Calculated properties

[r²SCAN] Sc5TiZn6 (Cmmm), (001) surface, ending in 3 Sc over 3 Zn: work function Φ = 3.3 eV